Computed values

When a sheet of SnSSe (P63mc) (4 monolayers) is calculated with PBE+D3(BJ), the cleavage energy is 0.36 J/m2.
When Al2InGa9N12 (P31m) is calculated with PBEsol, the volume is 11.5 Å³/atom.
When a sheet of YInTe2Cl2 (Pc) (1 monolayer) is calculated with PBE+D3(BJ), the energy of formation is -1.20 eV/atom.
When a (0001) film of Ti (thickness ≈ 9 Å, Ta substituted for the outermost Ti) is calculated with r2SCAN, the work function is 5.04 eV.
When a Pb atom occupying an In lattice site (site 1 of 5) in In5AlN6 (P3m1) (sublattice concentration 1/15) is calculated with LDA (remark: doubtful: it includes the strain energy of another functional's geometry), the substitution energy is 2.01 eV.
We ran PBEsol on a (110) slab of tetragonal YPO4 (film thickness 7.3 Å) and found that its surface energy is 0.95 J/m2.
When the neutral Ge vacancy (site 4 of 4) in ordered Ge0.8Si0.2 (P-1) (30-atom host supercell) is calculated with PBE, the mean outward shift of the defect site's first shell of neighbours is -0.322 Å and the largest shift of a host atom is 0.453 Å.
When the (11-20) surface of AgAlO2 (P63/mmc) (4.3 Å film) is calculated with HSE06@PBE, the computed smallest direct gap is 2.862 eV.
We ran PBEsol on a (10-10) slab of InGa5N6 (P31m) (film thickness 9.7 Å) and found that its surface energy is 1.77 J/m2.
We ran revPBE on ScInO3 (R3c) and found that its hole mass (harmonic mean over directions) is 1.894 m_e.
When Mg2Zn2H5F3 (Cm) is calculated with PBE, the mean distance from F to its 3 nearest neighbours is 2.069 Å and the mean distance from H to its 3 nearest neighbours is 1.920 Å.
We ran LDA on a sheet of Hf3TaSe8 (C2/m) (1 monolayer) and found that its work function is 5.36 eV.